Si vacancy near the interface of SiO2 on Si(001) under 1.5% biaxial tension, 2.1 Å into the Si from interface 1, Si coordination 4 by r2SCAN meta-GGA (remark: one site in one model; the defect moves or rebonds away from this site; includes a wider rearrangement of the stack; its rebonding leaves an atom further out short of a bond; the same calculation in HSE06 missed its lab check) -> E(0/-1) − E_V, with E_V of Si 0.34 eV